| Crystal | Space group | Case | Method | Remark | Result |
|---|---|---|---|---|---|
| AlCdZr4C2 | P-6m2 | under biaxial strain of +0.75% in the (0001) plane | PET-OMAD-S (machine-learned potential) | - | E_strain 1.416 meV atom⁻¹; mean biaxial stress (tension positive) 1.740 GPa |
| TaAlO4 | C2/m | under biaxial strain of -2.4% in the (001) plane | DFT-PBEsol | doubtful | E_strain 18.57 meV atom⁻¹ |
| ordered Zr0.5Ti0.5O2 | Pmn21 | under biaxial strain of -1.6% in the (010) plane | rigid-ion Morse (force field) | - | E_strain 5.397 meV atom⁻¹; mean biaxial stress (tension positive) -2.842 GPa |
| ordered Hf0.2Ti0.8N | R-3m | uniaxial [11-20] strain of +1.5% | SevenNet-l3i5 (machine-learned potential) | - | E_strain 2.206 meV atom⁻¹; stress along the uniaxial loading direction (positive for tension) 4.678 GPa |
| rock-salt PbSe | - | under biaxial strain of +2% in the (001) plane | DFT-r2SCAN | - | E_strain 9.082 meV atom⁻¹; mean biaxial stress (tension positive) 2.440 GPa |
| VTi4CN4 | R3m | uniaxial [0001] strain of -0.5% | GFN1-xTB (tight binding) | - | E_strain 0.101 meV atom⁻¹; stress along the uniaxial loading direction (positive for tension) -1.444 GPa |
| Ni2SiO4 spinel | - | under biaxial strain of +1.2% in the (111) plane | rigid-ion Morse (force field) | - | E_strain 3.275 meV atom⁻¹; mean biaxial stress (tension positive) 4.523 GPa |
| α-GaPO4 | P3121 | +2% biaxial strain in the (0001) plane, other dimensions held | DFT-PBE | - | E_strain 1.931 meV atom⁻¹; mean biaxial stress (tension positive) 1.509 GPa |
| SnGeTe2 | R-3m | +1% biaxial strain in the (11-20) plane | DFT-PBEsol | - | E_strain 1.929 meV atom⁻¹; mean biaxial stress (tension positive) 1.068 GPa |
| ordered Ge0.125Si0.875 | R3m | under biaxial strain of +0.8% in the (0001) plane | PET-OMat-S (machine-learned potential) | - | E_strain 1.666 meV atom⁻¹; mean biaxial stress (tension positive) 1.591 GPa |
| ordered In0.5Ga0.25Al0.25Sb | P3m1 | under biaxial strain of -1.2% in the (0001) plane | PET-MAD-S 1.6 (machine-learned potential) | - | E_strain 2.941 meV atom⁻¹; mean biaxial stress (tension positive) -1.239 GPa |
| ordered Ge0.75Si0.25 | P3m1 | under biaxial strain of +1.2% in the (0001) plane | DFT-PBEsol | - | E_strain 3.390 meV atom⁻¹; mean biaxial stress (tension positive) 2.009 GPa |